{"formula": "adsorbed ZrCl4 on clean InAs(110)", "case": "coverage 0.64 per nm², intact", "xc": "rev-vdW-DF2//r²SCAN+rVV10", "remark": "the same calculation in r2SCAN+rVV10 missed its lab check", "adsorption energy (negative if bound) [eV]": -1.01}
{"formula": "Al(CH3CH(CH2)CH3)3 adsorbed on Al/Sc-terminated Al3Sc(111) precovered with 5.4 I per nm²", "case": "2.03 nm² cell", "xc": "r²SCAN+rVV10//rev-vdW-DF2", "remark": "the same calculation in rev-vdW-DF2 missed its lab check on clean surfaces", "adsorption energy (negative if bound) [eV]": -0.81}
{"formula": "H2 adsorbate on D0₂₃-type ZrAl3(110), Al termination", "xc": "optB88-vdW//rev-vdW-DF2", "remark": "the same calculation in rev-vdW-DF2 missed its lab check", "adsorption energy (negative if bound) [eV]": -0.07}
{"formula": "AlH2(Me-amd) adsorbed on Al-terminated Ni2Al3(10-11)", "case": "Me-amd: N,N'-dimethylacetamidinate", "xc": "rev-vdW-DF2", "remark": "this method missed its lab check", "adsorption energy (negative if bound) [eV]": -2.91, "formation energy (against Al(s), CH4(g), NH3(g) and H2(g)) [eV]": 1.19}
{"formula": "SiH3N(CH3)2 adsorbed on Ru/Si-terminated CsCl-type RuSi(110) precovered with 4.1 N(CH3)2 per nm²", "case": "0.97 nm² cell", "xc": "r²SCAN+rVV10//rev-vdW-DF2", "remark": "the same calculation in rev-vdW-DF2 missed its lab check on clean surfaces; the surface itself rearranges; the layer rearranges into a higher form than its reference, and a lower one may exist; a pose with a barely broken bond is lower; an adsorbed state may be short-lived", "adsorption energy (negative if bound) [eV]": -1.09}
{"formula": "CH3CH2CH2CH3 adsorbed on Ir(100)", "xc": "RPBE//rev-vdW-DF2", "remark": "the same calculation in rev-vdW-DF2 missed its lab check", "adsorption energy (negative if bound) [eV]": 0.28, "formation energy (against CH4(g) and H2(g)) [eV]": 2.66}
{"formula": "Si2H6 adsorbed on Si-terminated TaSi2(10-12) precovered with 9.2 Cl per nm²", "case": "1.53 nm² cell", "xc": "rev-vdW-DF2", "remark": "this method missed its lab check on clean surfaces; the surface itself rearranges; the layer rearranges into a lower form than its reference; it may split as it lands; may include a further rebuilding of the surface; the layer is metastable", "adsorption energy (negative if bound) [eV]": -0.28}
{"formula": "RuO4/θ-TaN(0001) with a full monolayer of NH on the next-layer N positions", "case": "coverage 1.12 per nm², intact", "xc": "vdW-DF2", "remark": "not checked against measurements; an idealized termination; a bond of the surface opens", "adsorption energy (negative if bound) [eV]": -3.62}
{"formula": "Co(EtCp)2 adsorbed on Si-terminated CoSi2(111) precovered with 8.1 H per nm²", "case": "1.49 nm² cell", "xc": "rev-vdW-DF2", "remark": "this method missed its lab check on clean surfaces; the layer has a lower arrangement that the search missed", "adsorption energy (negative if bound) [eV]": -1.47}
{"formula": "CF adsorbed at the hydroxylated (001) surface of anatase TiO2, with a terminal OH density of 4.7 nm⁻²", "case": "coverage 0.78 per nm², intact", "xc": "RPBE-D3//r²SCAN+rVV10", "remark": "not checked against measurements; a self-trapped state could be lower; the gap nearly closes, so it's sensitive to the cell and method; the real surface's reconstruction is left out; at best metastable, as a reacted form is lower in r2SCAN+rVV10; a bond of the surface opens", "adsorption energy (negative if bound) [eV]": -3.05}
{"formula": "O2/Ru(10-15) with 1.8 EtCp nm⁻² preadsorbed", "case": "1.69 nm² cell", "xc": "rev-vdW-DF2", "remark": "this method missed its lab check on clean surfaces; an adsorbed state may be short-lived; it may split as it lands", "adsorption energy (negative if bound) [eV]": -2.24}
{"formula": "C2H2 adsorbed on the Si-terminated Mo3Si(110) surface precovered with 17.7 Si atoms/nm²", "case": "1.35 nm² cell", "xc": "rev-vdW-DF2", "remark": "this method missed its lab check on clean surfaces; the search may have missed a lower arrangement of the layer", "adsorption energy (negative if bound) [eV]": -2.38, "change in adsorption energy from the clean surface (positive if weaker) [eV]": -0.08}
{"formula": "Ru(EtCp)2 adsorbed on Al-terminated RuAl(100) precovered with 13.6 H per nm²", "case": "1.61 nm² cell", "xc": "RPBE//rev-vdW-DF2", "remark": "the same calculation in rev-vdW-DF2 missed its lab check on clean surfaces", "adsorption energy (negative if bound) [eV]": 0.02}
{"formula": "InMe3 adsorbed on hydroxylated α-Al2O3(1-102), with 4.1 terminal OH and 4.1 bridging OH per nm²", "case": "coverage 0.82 per nm², intact", "xc": "ωB97M-V//r²SCAN+rVV10", "remark": "not checked against measurements", "adsorption energy (negative if bound) [eV]": -1.36}
{"formula": "RuO4 on α-cristobalite SiO2 (101) with 4.9 F per square nanometre", "case": "coverage 0.61 per nm², intact", "xc": "RPA@PBEsol//r²SCAN+rVV10", "remark": "not checked against measurements", "adsorption energy (negative if bound) [eV]": -0.27}
{"formula": "additional Cl atom adsorbed on the Si-terminated (10-12) surface of NbSi2 carrying 5.2 preadsorbed Cl per nm²", "case": "1.53 nm² cell", "xc": "r²SCAN+rVV10//rev-vdW-DF2", "remark": "the same calculation in rev-vdW-DF2 missed its lab check on clean surfaces", "adsorption energy (negative if bound) [eV]": -3.50, "change in adsorption energy from the clean surface (positive if weaker) [eV]": 0.31}